DFT results

When ZnWO4 (C2) is calculated with hybrid DFT (HSE06), the energy relative to the ordered P2/c structure is 154.3 meV atom⁻¹.
We ran DFT (r2SCAN) on orthorhombic InTaO4 (indium tantalum oxide) (No. 30) and found that its energy relative to the ordered P2/c structure is 29.83 meV atom⁻¹.
We ran r2SCAN+rVV10 on GaTaO4 (Pnc2) (remark: doubtful: it includes the strain energy of another functional's geometry) and found that its energy relative to the ordered P2/c structure is 26.89 meV atom⁻¹.
When orthorhombic InNbO4 (indium niobium oxide) (No. 18) is calculated with DFT (PBEsol), the energy relative to the ordered P2/c structure is 82.07 meV atom⁻¹.
We ran MACE-MPA-0+D3(BJ) (machine-learned potential) on orthorhombic ScTaO4 (scandium tantalum oxide) (No. 18) and found that its energy relative to the ordered P2/c structure is 36.22 meV atom⁻¹.
When VTaS4 (P-1) is calculated with DFT (r2SCAN), the energy relative to the ordered P2/c structure is -1.309 meV atom⁻¹.